{"compound": "monoclinic O11Ti4Y2", "space_group": "C2/c", "method": "r2SCAN shifted to the HSE06 gap", "refractive index at 589 nm (nearly perpendicular to the bc plane)": 2.15, "refractive index at 589 nm (along b)": 2.22, "refractive index at 589 nm (at 6° from c)": 2.23}